DFT results

tetragonal SnFe<sub>4</sub>Mn<sub>2</sub>Si (P4/mmm), 1 + 1 superlattice by DFT-LDA (remark: doubtful: the average over energy may be far from the value at the Fermi level itself, and can even change the other way) → spin polarization near E<sub>F</sub> 53.43 %
Mn2Ga2Se5, sheet, two layers, parallel, Se over Ga by r2SCAN+rVV10 (remark: doubtful) → spin polarization near E<sub>F</sub> 68.21 %
Nb2V2CrMoAl2 (Pm), 1 + 1 superlattice by DFT (PBEsol) → spin polarization near E<sub>F</sub> -2.53 %, highest spin moment of any atom 0.249 μ_B
trigonal TiHfBr<sub>3</sub>Cl<sub>3</sub> (P31m), 1 + 1 superlattice by EV93 (remark: doubtful: the k-mesh, or the interpolation on it, may be too coarse) → spin polarization near E<sub>F</sub> 62.44 %, highest spin moment of any atom 0.554 μ_B